At the DFT (PBEsol) level, the (100) surface of Ga5PAs4 (Imm2) (7.9 Å film) shows an electron affinity of 4.06 eV. At the HSEsol level, NaICl2(10-10) surface (P6_3/mmc, No. 194) (thickness t = 15.2 Å) shows an electron affinity of 4.36 eV. At the DFT (PBEsol) level, Y2CN2O2(11-20) surface (P-3m1, No. 164) (thickness t = 9.2 Å) shows an electron affinity of 1.49 eV. According to r²SCAN+rVV10, a two-dimensional structure of Pb2CaO2Cl2 (C2/m, No. 12) (2-layer) has an electron affinity of 3.16 eV. At the DFT (PBEsol) level, InAg2BS4(100) surface (I-4, No. 82) (thickness t = 11.1 Å) shows an electron affinity of 3.78 eV. According to HISS, GaAuBa(001) surface (P2_13, No. 198) (thickness t = 6.9 Å) has an electron affinity of 2.76 eV. According to HSE06 hybrid DFT, the (110) surface of AcOH (F-43m) (10.3 Å film) has an electron affinity of 0.81 eV. At the rev-vdW-DF2+U level, ZnBeS2(110) surface (Pmn2_1, No. 31) (thickness t = 9.7 Å) shows an electron affinity of 3.94 eV. At the r²SCAN+D3(BJ) level, a two-dimensional structure of Ga2TeSe (C2/m, No. 12) (3-layer) shows an electron affinity of 4.04 eV. According to r2SCAN meta-GGA, CdCaBaPAs(110) surface (Cmc2_1, No. 36) (thickness t = 12.7 Å) has an electron affinity of 1.87 eV. At the HISS level, a two-dimensional structure of scandium thiophosphate (ScPS4) (P-1, No. 2) (2-layer) shows an electron affinity of 4.12 eV. At the r2SCAN meta-GGA level, Ge2Si(10-10) surface (P-3m1, No. 164) (3.4 Å thick hydrogen-passivated film) shows an electron affinity of 2.65 eV. According to vdW-DF3-opt1, HfZnN2(11-20) surface (R-3m, No. 166) (thickness t = 6.6 Å) has an electron affinity of 2.97 eV. At the rev-vdW-DF2 level, the (100) surface of Ag2Ga2SSe3 (C2) (16.3 Å film) shows an electron affinity of 5.02 eV. At the DFT-LDA level, substitutional Se in a sheet of astatine (At) (substitution level 1/32) shows an electron affinity of 5.96 eV. At the DFT (PBEsol) level, the (11-20) face of potassium dichloroiodate (KICl2) (P6_3/mmc, No. 194) (thickness t = 10.0 Å) shows an electron affinity of 3.88 eV.